First-principles data

r2SCAN gives CaZn2 (Imma) a magnetization M of 0.00 Bohr magnetons per atom.
r2SCAN+rVV10 predicts that thallium iron selenide (TlFeSe2) (C2/m) has a magnetization M of 0.00 Bohr magnetons per atom.
r2SCAN+rVV10 gives Ca3LaBi3 intermetallic (R3c) a magnetization M of 0.00 Bohr magnetons per atom.
PBE predicts that barium rhodium telluride (BaRhTe) (P6_3/mmc) has a magnetization M of 0.00 Bohr magnetons per atom.
PBE gives K3Au3P2 (R-3m) a magnetization M of 0.00 Bohr magnetons per atom.
r2SCAN+D4 gives As2Cl2F6 (P21/m) a magnetization M of 0.00 Bohr magnetons per atom.
PBE gives SrBeF4 (P4/nbm) a magnetization M of 0.00 Bohr magnetons per atom.
r2SCAN predicts that zinc aluminum titanium nitride (ZnAl2TiN4) (P3m1) has a magnetization M of 0.00 Bohr magnetons per atom.
r2SCAN+rVV10 predicts that dibarium nitride (P-3m1) has a magnetization M of 0.00 Bohr magnetons per atom.
r2SCAN+rVV10 predicts that Pb2InI5 (I4/mcm) has a magnetization M of 0.00 Bohr magnetons per atom.
PBE predicts that lanthanum osmium iridium boride (LaOsIr3B4) (P2) has a magnetization M of 0.00 Bohr magnetons per atom.
r2SCAN predicts that lithium manganese zinc arsenide (LiMnZnAs2) (I-4) has a magnetization M of 0.80 Bohr magnetons per atom.
PBE predicts that LaTa2 (Fd-3m) has a magnetization M of 0.00 Bohr magnetons per atom.
r2SCAN gives lanthanum cerium oxide (La2CeO5) (P2_1/m) a magnetization M of 0.00 Bohr magnetons per atom.
r2SCAN predicts that Al2AsTe (R-3m) has a magnetization M of 0.00 Bohr magnetons per atom.
r2SCAN+rVV10 gives lanthanum copper oxytelluride (P4/nmm) a magnetization M of 0.00 Bohr magnetons per atom.
r2SCAN predicts that lithium magnesium silicide (Li2MgSi) (P6_3mc) has a magnetization M of 0.00 Bohr magnetons per atom.
r2SCAN predicts that calcium nickel silicide (CaNi3Si2) (P6/mmm) has a magnetization M of 0.00 Bohr magnetons per atom.
r2SCAN gives strontium palladium tin germanide (SrPdSnGe2) (I4mm) a magnetization M of 0.00 Bohr magnetons per atom.
PBE gives strontium oxyorthosilicate (I4/mcm) a magnetization M of 0.00 Bohr magnetons per atom.
r2SCAN gives TaAsO4 (Cc) a magnetization M of 0.00 Bohr magnetons per atom.
r2SCAN+U+rVV10 predicts that strontium manganese chloride (SrMnCl4) (I4_1/a) has a magnetization M of 0.00 Bohr magnetons per atom.
r2SCAN gives scandium molybdenum iron boride (ScMoFeB2) (Cmmm) (remark: the magnetic order is undecided) a magnetization M of 0.33 Bohr magnetons per atom.
r2SCAN gives lanthanum tin silicide (La3Sn2Si) (C2/c) (remark: the magnetic order is undecided) a magnetization M of 0.06 Bohr magnetons per atom.